First-principles data

Calculations on a vacancy on the Zn sublattice paired with a vacancy on the O sublattice in indium gallium zinc oxide (InGaZnO$_{4}$) in P2/m (with an ordered cation distribution, O site with local environment 2 Ga + 2 Zn, mean neighbour distance 1.99 Å, net spin moment 0 μB when the charge is +2 and 1 μB when it is +1, in a metastable geometry when it is +1) with r2SCAN + one-dimensional multiphonon theory with HSE06 coupling (remark: one charge is never the lowest (negative U); one charge would lose its carrier to a band; from an extrapolated curve; such values missed their lab check badly, and real capture can be far faster) yield a direct multiphonon hole capture cross-section at 300 K, charge state +1 of 7.1e-21 cm².